DFT results

formula & case & method & remark & result \\
\hline
monoclinic HfO₂(001) (aminated, bridging NH₂: 3.8 nm⁻², bridging OH: 3.8 nm⁻²) & reaction N-H* + HfCl4 → N-HfCl3* + HCl at a full inhibitor layer of aniline (bound by aniline + NH2* → C6H6N* + NH3; 3.8 per nm²), less one molecule per cell,, 1.06 nm² cell & r2SCAN+rVV10 & not checked against measurements; the slab has a lower form & transition-state energy relative to the separated reactants -0.59 eV; activation barrier from the adsorbed state 1.37 eV; ETS(inhibited) − ETS(uninhibited), each at its best site 0.36 eV; reaction energy before product desorption, relative to the separated reactants -1.02 eV; reaction energy between isolated reactants and isolated products -0.60 eV \\
clean W(110) surface & WCl5 adsorbed on a full inhibitor layer of aniline (bound by aniline → C6H6N* + ½ H2; 2.7 per nm²), less one molecule per cell,, 1.48 nm² cell & transition-state theory on r2SCAN+rVV10 & not checked against measurements; with estimated vibrations & Arrhenius activation energy Ea,des for desorption of the intact molecule, T = 400 °C 4.89 eV; log10 of the pre-exponential factor for molecular desorption in s⁻¹ at 400 °C 17.6; lg(k_des/s⁻¹), molecular desorption, T = 250 °C -29.5; lg(k_des/s⁻¹), molecular desorption, T = 400 °C -19.0; lg(k_des/s⁻¹), molecular desorption, T = 550 °C -12.4 \\
clean Co(0001) surface & MoCl5 adsorbed on a full inhibitor layer of butylphosphonic acid (bound by BuPO3H2 → PC4H10O3* + ½ H2; 5.4 per nm²), 1.47 nm² cell, gas at 10 Pa & transition-state theory on optB88-vdW//r2SCAN+rVV10 & not checked against measurements; the adsorbed precursor is ionized, so this holds only at about one per cell; with estimated vibrations & log10 of the equilibrium site occupancy (fraction of sites) by the intact molecule at 400 °C, neglecting reactions -6.3 \\
clean Mo(110) surface & reaction AlCl3 → AlCl* + Cl* + Cl* (in which further bonds part too), 1.12 nm² cell, gas at 10 Pa & transition-state theory on rev-vdW-DF2//r2SCAN+rVV10 & this method missed its lab check on sticking probabilities; the saddle may be that of another motion; with estimated vibrations & log10 of the first-order rate constant for reaction of the adsorbed species, in s⁻¹, at 250 °C 9.6 \\